According to G₀W₀@r²SCAN, δ-strontium metasilicate has a calculated E_g,dir − E_g (G0W0, no excitonic effects) of 0.00 eV.
At the G₀W₀@r²SCAN level, kyanite (Al2O5Si) shows a calculated E_g,dir − E_g (G0W0, no excitonic effects) of 0.13 eV.
According to G₀W₀@r²SCAN, F6KLiTi (#62) has a calculated E_g,dir − E_g (G0W0, no excitonic effects) of 0.00 eV.
At the G₀W₀@r²SCAN level, CdGeLi2S4 (#31) shows a calculated E_g,dir − E_g (G0W0, no excitonic effects) of 0.00 eV.